Relaxed structures from a DFT study of these cases:
- the reaction Si* + CF3COOH(g) → Si(CF3COO)* + H* (on O) at a top Si atom (originally bonded to 4 O) on amorphous SiO2 with 1.4 free OH per nm²
- a top Si atom (originally bonded to 4 O) carrying 1 CF3COO (the surface has 1 H on its O atoms) on amorphous SiO2 with 1.4 free OH per nm²

They can include metastable forms and reference structures, such as a clean host or a free molecule. Learned potentials proposed many of the starting structures, and made any amorphous part.

A slab (C2F3H9O60Si29), relaxed in r2SCAN+rVV10 with the first 34 atoms held:
103
Lattice="12.0481 0 0 -0.1842 12.0409 0 0 0 30" pbc="T T F"
H 6.495 8.504 6
H 1.397 2.37 6.221
H 5.891 4.253 6.189
H 11.44 11.547 6.235
O 0.269 11.591 6.618
O 0.771 2.226 6.933
O 8.161 3.645 7.092
H 10.633 4.226 7.212
Si 6.606 3.958 7.436
Si 6.571 8.685 7.449
Si 0.771 0.764 7.654
O 7.192 10.182 7.744
H 2.94 4.14 7.884
Si 9.444 3.98 8.027
O 5.941 2.668 8.148
O 7.549 7.546 8.092
O 5.076 8.57 8.086
O 2.237 0.405 8.21
O 6.488 5.182 8.481
O 9.145 0.083 8.704
O 11.695 0.874 8.784
O 9.067 5.368 8.81
O 3.884 10.753 8.875
O 9.703 2.679 8.951
Si 7.654 6.183 8.968
Si 7.948 10.878 9.001
Si 3.326 0.06 9.346
Si 10.2 1.178 9.301
Si 4.285 9.267 9.312
O 8.806 9.659 9.647
O 2.968 8.441 9.835
O 6.863 11.426 10.101
O 5.329 9.28 10.562
O 2.308 11.819 10.685
Si 2.951 4.299 9.366
O 4.474 1.15 9.648
Si 5.326 2.513 9.628
O 2.988 5.889 9.573
O 4.319 3.708 9.997
O 1.721 3.653 10.229
O 7.331 6.425 10.532
O 6.579 2.634 10.634
Si 2.841 7.064 10.641
O 10.496 1.115 10.874
Si 9.115 9.479 11.297
O 1.406 6.914 11.385
O 9.134 3.254 11.54
Si 7.719 2.488 11.741
O 4.084 7.126 11.69
Si 7.096 11.605 11.673
O 8.142 0.92 11.819
Si 1.329 3.363 11.79
O 8.965 7.94 11.801
O 10.536 10.062 11.839
Si 10.436 2.335 11.933
O 11.766 3.239 11.909
Si 5.034 8.435 11.941
Si 7.647 6.991 12.012
O 7.971 10.321 12.082
Si 2.033 0.299 12.166
O 1.997 1.939 12.228
O 6.427 7.921 12.534
O 0.38 11.762 12.565
O 5.815 11.894 12.627
O 1.763 4.68 12.702
Si 1.156 6.218 12.828
O 4.269 9.442 12.915
O 7.762 5.791 13.088
Si 11.328 10.699 13.128
O 7.165 2.878 13.174
O 2.938 11.774 13.229
O 10.21 1.628 13.35
O 11.649 6.045 13.266
O 1.763 7.304 13.897
O 0.106 9.491 13.863
Si 3.691 10.527 13.947
Si 9.326 0.575 14.247
O 10.256 11.381 14.194
Si 6.288 0.018 14.257
O 7.722 11.723 14.301
O 9.638 4.81 14.521
Si 8.096 5.346 14.629
Si 1.325 8.722 14.619
Si 11.014 5.598 14.688
Si 7.345 2.57 14.757
O 2.592 9.709 14.813
O 4.938 11.091 14.854
O 6.137 1.476 14.983
O 8.721 1.797 15.226
F 2.023 2.609 15.216
O 7.264 4.094 15.302
O 0.014 4.444 15.323
O 7.911 6.608 15.61
O 10.722 6.81 15.701
H 8.732 7.022 15.907
H 11.416 7.477 15.913
C 1.069 4.593 16.098
O 0.772 8.33 16.106
C 1.722 3.218 16.372
H 1.234 7.578 16.512
O 1.506 5.616 16.555
F 0.867 2.436 17.045
F 2.83 3.354 17.085

A slab (C2F3H9O60Si29), relaxed in r2SCAN+rVV10 with the first 34 atoms held:
103
Lattice="12.0481 0 0 -0.1842 12.0409 0 0 0 30" pbc="T T F"
H 6.495 8.504 6
H 1.397 2.37 6.221
H 5.891 4.253 6.189
H 11.44 11.547 6.235
O 0.269 11.591 6.618
O 0.771 2.226 6.933
O 8.161 3.645 7.092
H 10.633 4.226 7.212
Si 6.606 3.958 7.436
Si 6.571 8.685 7.449
Si 0.771 0.764 7.654
O 7.192 10.182 7.744
H 2.94 4.14 7.884
Si 9.444 3.98 8.027
O 5.941 2.668 8.148
O 7.549 7.546 8.092
O 5.076 8.57 8.086
O 2.237 0.405 8.21
O 6.488 5.182 8.481
O 9.145 0.083 8.704
O 11.695 0.874 8.784
O 9.067 5.368 8.81
O 3.884 10.753 8.875
O 9.703 2.679 8.951
Si 7.654 6.183 8.968
Si 7.948 10.878 9.001
Si 3.326 0.06 9.346
Si 10.2 1.178 9.301
Si 4.285 9.267 9.312
O 8.806 9.659 9.647
O 2.968 8.441 9.835
O 6.863 11.426 10.101
O 5.329 9.28 10.562
O 2.308 11.819 10.685
Si 2.957 4.297 9.367
O 4.472 1.15 9.647
Si 5.328 2.51 9.626
O 2.985 5.887 9.575
O 4.327 3.71 9.999
O 1.73 3.644 10.228
O 7.329 6.424 10.531
O 6.591 2.61 10.622
Si 2.841 7.063 10.642
O 10.484 1.107 10.875
Si 9.116 9.473 11.294
O 1.407 6.916 11.388
O 9.13 3.244 11.551
Si 7.714 2.482 11.746
O 4.086 7.123 11.688
Si 7.092 11.595 11.677
Si 1.328 3.357 11.787
O 8.965 7.935 11.798
O 10.54 10.052 11.83
O 8.137 0.912 11.857
Si 10.437 2.327 11.936
O 11.764 3.233 11.893
Si 5.032 8.434 11.941
Si 7.644 6.991 12.012
O 7.974 10.316 12.082
Si 2.029 0.294 12.167
O 1.994 1.935 12.23
O 6.426 7.924 12.533
O 0.376 11.756 12.562
O 5.808 11.874 12.627
O 1.756 4.677 12.698
Si 1.145 6.213 12.825
O 4.261 9.436 12.914
O 7.757 5.794 13.09
Si 11.323 10.692 13.121
O 7.13 2.894 13.16
O 11.634 6.037 13.245
O 2.93 11.766 13.232
O 10.23 1.619 13.353
O 1.743 7.291 13.907
O 0.1 9.487 13.862
Si 3.683 10.518 13.948
Si 9.313 0.568 14.229
O 10.239 11.368 14.178
Si 6.28 0.004 14.258
O 7.712 11.706 14.314
O 9.627 4.813 14.523
Si 8.084 5.344 14.632
Si 1.314 8.716 14.621
Si 7.322 2.571 14.74
Si 11.001 5.605 14.675
O 2.586 9.697 14.813
O 4.929 11.081 14.857
O 6.122 1.471 14.968
O 8.702 1.801 15.19
F 1.938 2.573 15.215
O 7.248 4.092 15.297
O 0.005 4.459 15.312
O 7.893 6.599 15.621
O 10.71 6.829 15.674
H 8.709 7.039 15.89
H 11.41 7.485 15.901
C 1.048 4.587 16.107
O 0.757 8.337 16.111
C 1.673 3.196 16.372
H 1.23 7.609 16.542
O 1.488 5.596 16.587
F 0.808 2.441 17.064
F 2.796 3.304 17.065

A slab (C2F3H9O60Si29), relaxed in r2SCAN+rVV10 with the first 34 atoms held:
103
Lattice="12.0481 0 0 -0.1842 12.0409 0 0 0 30" pbc="T T F"
H 6.495 8.504 6
H 1.397 2.37 6.221
H 5.891 4.253 6.189
H 11.44 11.547 6.235
O 0.269 11.591 6.618
O 0.771 2.226 6.933
O 8.161 3.645 7.092
H 10.633 4.226 7.212
Si 6.606 3.958 7.436
Si 6.571 8.685 7.449
Si 0.771 0.764 7.654
O 7.192 10.182 7.744
H 2.94 4.14 7.884
Si 9.444 3.98 8.027
O 5.941 2.668 8.148
O 7.549 7.546 8.092
O 5.076 8.57 8.086
O 2.237 0.405 8.21
O 6.488 5.182 8.481
O 9.145 0.083 8.704
O 11.695 0.874 8.784
O 9.067 5.368 8.81
O 3.884 10.753 8.875
O 9.703 2.679 8.951
Si 7.654 6.183 8.968
Si 7.948 10.878 9.001
Si 3.326 0.06 9.346
Si 10.2 1.178 9.301
Si 4.285 9.267 9.312
O 8.806 9.659 9.647
O 2.968 8.441 9.835
O 6.863 11.426 10.101
O 5.329 9.28 10.562
O 2.308 11.819 10.685
Si 2.955 4.303 9.362
O 4.476 1.148 9.649
Si 5.328 2.513 9.629
O 3.004 5.893 9.565
O 4.317 3.706 9.998
O 1.719 3.66 10.217
O 7.334 6.429 10.532
O 6.578 2.644 10.64
Si 2.843 7.061 10.64
O 10.504 1.121 10.873
Si 9.115 9.485 11.297
O 1.414 6.877 11.387
O 9.142 3.261 11.531
Si 7.727 2.495 11.738
O 4.084 7.13 11.692
Si 7.098 11.612 11.672
O 8.146 0.927 11.805
Si 1.341 3.363 11.778
O 8.968 7.946 11.801
O 10.535 10.073 11.838
Si 10.443 2.342 11.93
O 11.777 3.244 11.91
Si 5.033 8.44 11.944
Si 7.648 7 12.011
O 7.972 10.327 12.083
Si 2.037 0.301 12.165
O 2.01 1.941 12.214
O 6.428 7.929 12.534
O 0.384 11.768 12.567
O 5.82 11.908 12.628
O 1.81 4.66 12.701
Si 1.21 6.205 12.853
O 4.273 9.446 12.924
O 7.756 5.802 13.09
Si 11.329 10.706 13.126
O 7.189 2.884 13.179
O 2.943 11.777 13.228
O 10.207 1.635 13.344
O 11.729 5.99 13.351
O 1.813 7.353 13.856
O 0.108 9.492 13.852
Si 3.698 10.537 13.952
O 10.265 11.39 14.199
Si 6.296 0.035 14.257
Si 9.336 0.584 14.252
O 7.729 11.737 14.297
O 9.657 4.728 14.439
Si 8.153 5.335 14.603
Si 1.335 8.735 14.598
Si 11.102 5.348 14.699
Si 7.366 2.582 14.764
O 2.597 9.728 14.831
O 4.945 11.108 14.856
O 6.151 1.492 14.988
F 1.293 1.73 15.141
O -0.046 3.988 15.125
O 8.736 1.801 15.239
O 7.296 4.111 15.305
C 1.168 4.068 15.637
O 8.093 6.627 15.565
O 1.791 5.074 15.843
O 10.972 6.39 15.917
C 1.712 2.667 16.001
F 3.038 2.666 16.017
H 11.637 7.102 16.037
H 8.899 6.815 16.059
O 0.765 8.328 16.084
H 1.429 7.988 16.691
F 1.266 2.335 17.223

A slab (C2F3H9O60Si29), relaxed in r2SCAN+rVV10 with the first 34 atoms held:
103
Lattice="12.0481 0 0 -0.1842 12.0409 0 0 0 30" pbc="T T F"
H 6.495 8.504 6
H 1.397 2.37 6.221
H 5.891 4.253 6.189
H 11.44 11.547 6.235
O 0.269 11.591 6.618
O 0.771 2.226 6.933
O 8.161 3.645 7.092
H 10.633 4.226 7.212
Si 6.606 3.958 7.436
Si 6.571 8.685 7.449
Si 0.771 0.764 7.654
O 7.192 10.182 7.744
H 2.94 4.14 7.884
Si 9.444 3.98 8.027
O 5.941 2.668 8.148
O 7.549 7.546 8.092
O 5.076 8.57 8.086
O 2.237 0.405 8.21
O 6.488 5.182 8.481
O 9.145 0.083 8.704
O 11.695 0.874 8.784
O 9.067 5.368 8.81
O 3.884 10.753 8.875
O 9.703 2.679 8.951
Si 7.654 6.183 8.968
Si 7.948 10.878 9.001
Si 3.326 0.06 9.346
Si 10.2 1.178 9.301
Si 4.285 9.267 9.312
O 8.806 9.659 9.647
O 2.968 8.441 9.835
O 6.863 11.426 10.101
O 5.329 9.28 10.562
O 2.308 11.819 10.685
Si 2.947 4.293 9.366
O 4.47 1.154 9.648
Si 5.326 2.515 9.628
O 2.946 5.881 9.597
O 4.325 3.718 9.994
O 1.723 3.607 10.203
O 7.334 6.421 10.534
O 6.582 2.624 10.634
Si 2.83 7.07 10.654
O 10.49 1.109 10.874
Si 9.112 9.475 11.292
O 1.407 6.952 11.428
O 9.137 3.247 11.544
Si 7.719 2.486 11.746
O 4.086 7.124 11.687
Si 7.093 11.599 11.675
O 8.139 0.915 11.841
Si 1.341 3.353 11.773
O 8.967 7.937 11.798
O 10.536 10.06 11.816
Si 10.443 2.33 11.932
O 11.776 3.231 11.899
Si 5.033 8.433 11.941
Si 7.649 6.991 12.015
O 7.971 10.316 12.081
Si 2.03 0.298 12.164
O 2.006 1.936 12.235
O 6.427 7.922 12.534
O 0.37 11.766 12.537
O 1.808 4.681 12.642
O 5.81 11.884 12.628
Si 1.169 6.195 12.845
O 4.26 9.43 12.923
O 7.761 5.799 13.101
Si 11.328 10.697 13.1
O 7.161 2.888 13.174
O 2.925 11.761 13.231
O 11.678 5.959 13.294
O 10.226 1.621 13.35
O 0.125 9.49 13.817
O 1.732 7.274 13.955
Si 3.684 10.521 13.95
Si 9.322 0.562 14.229
O 10.25 11.364 14.172
Si 6.286 0.013 14.258
O 7.717 11.707 14.304
O 9.654 4.695 14.45
Si 8.155 5.316 14.611
Si 1.317 8.716 14.612
Si 11.105 5.318 14.67
Si 7.35 2.57 14.756
O 2.582 9.707 14.826
O 4.929 11.091 14.856
O 6.14 1.475 14.979
O 0.12 4.06 14.992
F 0.747 1.206 15.073
O 8.722 1.784 15.208
O 7.287 4.096 15.307
F 2.282 2.645 15.607
O 8.107 6.611 15.568
O 11.016 6.353 15.895
C 1.101 2.147 15.975
C -0.001 3.232 16.028
H 8.882 6.747 16.125
H 11.696 7.038 16.06
O 0.78 8.305 16.106
H 0.679 9.008 16.751
O 11.214 3.257 16.882
F 1.233 1.552 17.155
